Compound; Space group; System; Theory; Remark; Result
HfCp2Me2 adsorbed on α-cristobalite SiO2(101) with 2.4 OSiMe3 and 2.4 OH per nm²; -; 0.61 intact molecules per nm²; HSE06-D3//r2SCAN+rVV10; "not checked against measurements; one of several forms of this termination"; adsorption energy, defined as E(adsorbate/surface) − E(surface) − E(free adsorbate) -0.60 eV
gas-phase negative ion formation via e⁻ + CBr₂I → CBrI + Br⁻; -; -; r2SCAN-D4//ωB97X-D3(BJ); not checked against measurements; thermochemical threshold at 0 K -0.80 eV
reaction Mo((CH3)3CN)2(N(CH3)2)2* → Mo((CH3)3CN)2(N(CH3)2)* + N(CH3)2* on Mo(321); -; -; rev-vdW-DF2; this method puts whole depositions too far uphill; reaction energy with each species adsorbed separately -2.57 eV
Cl adatom overlayer on Hf/N-terminated HfN(100); -; cell cross-section 1.03 nm^2; RPBE//rev-vdW-DF2; "not checked against measurements; the surface itself rearranges; at best metastable in rev-vdW-DF2; a forced packing, past saturation; the program warned about an electronic state"; mean reaction energy per adsorbate for forming the adlayer from Cl₂(g), at 12.7 nm⁻² -1.50 eV
OH-terminated disordered RuO₂ layer on Ru(0001) at 3.8 OH/nm², modelling native ruthenium oxide; -; reaction MoCl5 → MoCl4* + Cl*, 1.57 nm² supercell, gas pressure 10 Pa; transition-state theory on optB88-vdW//r2SCAN+rVV10; "r2SCAN+rVV10 missed its lab check on sticking probabilities; a lower path may exist; its electronic state is in doubt; one patch of a glass that a learned potential made; other bonds change too"; log k_b (base 10, backward reaction, s⁻¹) at 250 °C 8.5
single aluminum adatom on the aluminum/hafnium-terminated (001) face of CrB-structured HfAl; -; ideal bulk-truncated surface; r²SCAN; "not checked against measurements; uses lower magnetic states in which it wasn't relaxed; this ideal face wouldn't be stable in equilibrium"; "hop-rate prefactor across [100] (Vineyard, harmonic approximation) 150 THz; imaginary frequency of the transition state across [100] (absolute value) 2.7 THz"
clean (0001) surface of ruthenium; -; "reaction [C4H9S]* + RuCpEt(CO)2 → [C4H9S]Ru(C5H5)Et(CO)* + CO (RuCpEt(CO)2 = dicarbonyl(cyclopentadienyl)(ethyl)ruthenium) at a full inhibitor layer of butanethiol (bound by BuSH → C4H9S* + ½ H2; 5.7 per nm²), less one molecule per cell,, simulation cell cross-section 1.57 nm²"; rev-vdW-DF2//r2SCAN+rVV10; "not checked against measurements; from a constrained structure, not a true saddle"; "E_TS relative to the separated reactants 2.43 eV; activation barrier from the adsorbed state 2.96 eV"
Si(100)-(2×1):H with one H on each dimer atom; -; "etch step (*Si)2SiF2 + HF(g) + H2O(g) → (*Si)SiF3 + *SiH + H2O(g) (HF breaking the Si-Si back bond, with H2O as the proton's relay; once the site has reacted with 1 HF), 1.18 nm^2 surface supercell"; RPBE//r2SCAN+rVV10; r2SCAN+rVV10 missed its lab check on barriers; "activation energy from the adsorbed state 1.46 eV; transition state energy with respect to the separated reactants 1.36 eV; reverse activation barrier relative to the adsorbed products 1.86 eV"
non-crystalline HfO₂ layer over a non-crystalline In₃GaZn₂O₈ underlayer; -; "O atom (bonded to 1 Ga at 1.84 Å and 2 In at 2.12 to 2.21 Å; 5.7 Å into the amorphous In3GaZn2O8 from the interface) in a stack"; HSE06 ΔSCF; "atoms' shifts narrowly missed their lab check; one small model of the interface"; O 1s binding energy shift relative to the average inside the amorphous In₃GaZn₂O₈ 0.09 eV
the transition state of the gas-phase reaction HfI4 + Si(OH)(OSiH3)3 → Hf(OSi(OSiH3)3)I3 + HI; -; "singlet path; second reactant: a molecular model of a lone silanol; surface modeled: silica"; ωB97X-D3(BJ); another of the model's groups binds in the highest saddle, which may lie too low; "imag. freq. (abs. value) 701 1/cm; d(Hf–O) of the additional bond between the reactants 2.32 Å; Hf-O MBO (additional reactant–reactant bond) 0.31; Hirshfeld charge of the first reactant fragment 0.08 e"
β-silicon nitride; -; Sb_N center, charge +1, spin 1/2, on the N site with 3 Si at a mean 1.74 Å, about Cs symmetry, nucleus: Si with 4 N at 1.72 to 1.74 Å, 4.17 Å from the atom with the most spin, mean of 2 alike; HSE; "this charge is never the stable one; the isotropic part lacks core polarization"; "smallest-magnitude principal value of the ²⁹Si hyperfine tensor -8.44 MHz; middle principal silicon-29 HFC value by magnitude -8.55 MHz; largest-magnitude principal component of A(²⁹Si) -11.5 MHz"
TaC; Fm-3m; B trapped at a vacancy of C; r2SCAN+rVV10 on rescaled r2SCAN geometries; not checked against measurements; "log₁₀(N_vac/N_host) for a trapped B fraction of 0.5 at T = 100 °C -62.1; log₁₀(N_vac/N_host) for a trapped B fraction of 0.5 at T = 400 °C -34.1; log₁₀(N_vac/N_host) for a trapped B fraction of 0.5 at T = 800 °C -21.2"
H-terminated Si dangling bond (Si2O≡Si-H) near the Al₂O₃/Si(001) interface; -; d = 0.6 Å into Si, interface 2: lower Si(001)/Al₂O₃; HSE; "one site in one model; a lower structure may be missing; this method missed its lab check"; defect passivation energy with chemical potentials set by H₂ molecules (Fermi energy at Si midgap, negative if exothermic) -1.17 eV
Al₀.₂₅Ga₀.₇₅N capped with Si₃N₄ on its polar surfaces; -; "Si atom (bonded to 3 N at 1.81 to 1.83 Å and 1 Si at 2.44 Å; 1.8 Å from the defect's centre; 1.2 Å into the amorphous Si3N4 from the interface at the N face (000-1) of Al0.25Ga0.75N) at an N vacancy (charge -1; 1.8 Å into the amorphous Si3N4 from the interface at the N face (000-1) of Al0.25Ga0.75N) in a stack"; r2SCAN ΔSCF on HSE06 geometries; "atoms' shifts narrowly missed their lab check; one small model of the interface; the frozen core made Si's shifts 12% too large in test molecules"; Si 2p core-level shift relative to the same atom in the defect-free structure -1.24 eV
reaction 2 CoSi(s) + Si2H6(g) → 2 CoSi2(s) + 3 H2(g); -; -; rev-vdW-DF2; not checked against measurements; "reaction energy (electronic) -0.91 eV; free energy of reaction, ΔG_r, at 200 °C and a partial pressure of 1 bar for each gas -1.91 eV; free energy of reaction, ΔG_r, at 300 °C and a partial pressure of 1 bar for each gas -2.09 eV; free energy of reaction, ΔG_r, at 400 °C and a partial pressure of 1 bar for each gas -2.28 eV"
gas-phase ion-pair formation e⁻ + MoCl3(NMe2) → MoCl2(NMe2)⁺ + Cl⁻ + e⁻; -; -; B2GP-PLYP-D3(BJ)//ωB97X-D3(BJ); "not checked against measurements; spin-contaminated"; thermochemical threshold at 0 K 7.67 eV
a-Ta₂O₅ slab with 4.7 surface OH per nm²; -; "reaction O-H* + Mo(NMe2)4 → O-Mo(NMe2)3* + HNMe2 (with further changes of bonds; Mo(NMe2)4 = tetrakis(dimethylamido)molybdenum), simulation cell cross-section 1.27 nm²"; rev-vdW-DF2//r2SCAN+rVV10; "not checked against measurements; one patch of a glass that a learned potential made; other bonds change too; the path was followed in a higher electronic state; the slab has a lower form"; "energy change of reaction from isolated reactants to adsorbed products -2.83 eV; product desorption energy 0.81 eV"
aqueous cleavage of the Si-O bond of Si(OH)-O at a corner of the prism Si6O9, on the edge between its two triangles, whose other corners bear H (a cluster model of SiO2) by water; -; associative route in pure H₂O, 3 explicit waters in addition to the reactants; ωB97M-V/SMD//B3LYP-D4; "this method missed its lab check; in ωB97M-V/SMD it lies below a neighboring minimum, so is no barrier from that side"; ΔG(TS2, 2 H transfers) vs. separated reactants at 25 °C 75.5 kJ/mol
pristine cobalt (0001) substrate; -; "surface Co atom (bonded to 9 Co, and to Mg of the adsorbate; level with the adsorbate-free surface's top heavy atom; one of 3 alike) beside reacted MgCp2 (split into C5H5Mg (on Co) and C5H5 (on Co)), surface concentration Γ = 1.19 nm⁻²"; r2SCAN on r2SCAN+rVV10 geometries; other products may be lower; "ground-state partial charge on Co from Bader analysis -0.32 e; Bader atomic charge q(Co) in the core-hole final state, hole charge counted -0.37 e; ground-state local spin moment of Co 1.77 μ_B; Co atomic spin moment (core-hole state) 0.46 μ_B"
gas-phase negative ion formation via e⁻ + MoOF₂ → MoF₂ + O⁻; -; -; PBE0-D3(BJ)//ωB97X-D3(BJ); not checked against measurements; thermochemical threshold at 0 K 5.19 eV
tetragonal tungsten monoboride; -; -; r2SCAN+rVV10//rev-vdW-DF2; not checked against measurements; "ΔG_f(200 °C), harmonic approximation -0.407 eV/atom; ΔG_f(300 °C), harmonic approximation -0.409 eV/atom; ΔG_f(400 °C), harmonic approximation -0.411 eV/atom"
Gd-doped wurtzite Al₀.₇₅Sc₀.₂₅N with Gd on 2.08% of cation sites; -; stress-free, Al₃₅Sc₁₂GdN₄₈ SQS supercell, one configuration; GGA-PBEsol; the same calculation in r2SCAN+rVV10 missed its lab check; electromechanical coupling coefficient k_t² 17.4 %
polar orthorhombic (Pca21) Hf₀.₅Zr₀.₅O₂ with Ga on 12.5% of the cation sites and Nb on 12.5% of the cation sites; -; stress-free, one Hf₁₂Zr₁₂Ga₄Nb₄O₆₄ SQS, most favourable unconstrained ferroelectric reversal path identified in a cell of 32 f.u.; r2SCAN+rVV10; the saddle is unconfirmed; "cell volume per cation at the saddle point 33.32 Å^3; calculated energy band gap (at the transition state) 3.68 eV"
the gas-phase ligand exchange TiF4 + SiCl4 → TiClF3 + SiCl3F; -; -; ωB97X-D3(BJ); -; "change in entropy from reactants to products at 298 K and 1 bar 22.8 J/(mol K); ZPE correction to ΔH_rxn 1.0 kJ/mol"
monoclinic hafnium oxide; -; B_Hf center, charge 0, spin 1/2, about C1 symmetry, nucleus: Hf with 7 O at 2.03 to 2.20 Å, 2.18 Å from the atom with the most spin; PBEsol on HSE06 geometries; the isotropic part lacks core polarization; "isotropic hyperfine coupling constant of ¹⁷⁷Hf -17.9 MHz; ¹⁷⁷Hf dipolar HFC A_dip (A∥ = A_iso + 2A_dip) -0.62 MHz"
thermal ALD of TaSi2 on Si-terminated TaSi2(10-12) from TaCp(CO)4, then SiH2Cl2; -; doses: 10 Pa for 2 s then 100 Pa for 10 s, with 5 s purges; a mean-field microkinetic model on RPBE//rev-vdW-DF2 (worse than guessing on published processes); "this model missed its lab check; the model has no sink for the precursor's carbon, so any that stays limits growth; some by-products' volatility is assumed; saturation is unsure, as dense layers rebuild the surface; no growth of TaSi2; that may be false, as this functional puts deposition too far uphill"; "net Si gain per ALD cycle at a substrate temperature of 100 °C 0.00 atoms/nm²; net Ta gain per ALD cycle at a substrate temperature of 100 °C 0.00 atoms/nm²; net Si gain per ALD cycle at a substrate temperature of 200 °C 0.00 atoms/nm²; net Ta gain per ALD cycle at a substrate temperature of 200 °C 0.00 atoms/nm²; net Si gain per ALD cycle at a substrate temperature of 300 °C 0.00 atoms/nm²; net Ta gain per ALD cycle at a substrate temperature of 300 °C 0.00 atoms/nm²"
the reaction Al(CH3)3Br* → Al(CH3)2Br* + CH3* on Al/Sc-terminated Al3Sc(111); -; -; optB88-vdW//rev-vdW-DF2; "the same calculation in rev-vdW-DF2 missed its lab check; an adsorbate has partly split; an earlier saddle may be higher"; forward barrier E_a,fwd, referenced to the adsorbed reactant 0.32 eV
aqueous half-reaction [RuF2(OH)2(H2O)2] + H⁺ + e⁻ ⇌ [RuF2(OH)(H2O)3]; -; -; LC-ωPBE-D3(BJ)/SMD//B3LYP-D4 with no outer waters; "the same calculation in ωB97M-V/SMD missed its lab check; the method's mean absolute error on like measurements is 0.44 V"; E⁰ vs. standard hydrogen electrode 0.73 V
gaseous MgFCl⁻; -; doublet, anion of: chlorofluoromagnesium; ωB97X-D3(BJ); -; ZPE 0.069 eV
gallium nitride (GaN); No. 186; ordered alloy with Sc substituting for 1 of 2 Ga atoms, wurtzite-type, uncharged GaScN₂ cell in space group P3m1 with full (0001) monolayers of Sc, [0001] tensile loading with all other stresses relaxed to zero; GGA-PBEsol; "not checked against measurements; earlier instabilities weren't tested"; "theoretical tensile strength, taken at the first true-stress peak 27.0 GPa; engineering strain corresponding to the ideal tensile strength 20 %; relative change in ideal tensile strength (ITS) compared with the undoped material -19.6 %"
pristine copper (100) substrate; -; "surface Cu atom (bonded to H and 8 Cu, and to Si of the adsorbate; 0.1 Å above the adsorbate-free surface's top heavy atom; Cu-Cu 2.47 to 2.68 Å, Cu-adsorbate Si 2.38 Å; one of 2 alike) beside reacted SiH4 (split into SiH2 (on Cu) and 2 × H (on Cu)), surface concentration Γ = 0.99 nm⁻²"; r2SCAN on r2SCAN+rVV10 geometries; other products may be lower; "ground-state partial charge on Cu from Bader analysis 0.04 e; Bader atomic charge q(Cu) in the core-hole final state, hole charge counted 0.55 e"
one In atom on free-standing graphene with a single C vacancy whose 3 rim atoms are replaced by N; -; where it lands; r2SCAN+rVV10; this method missed its lab check; vertical distance from the sheet midplane 1.90 Å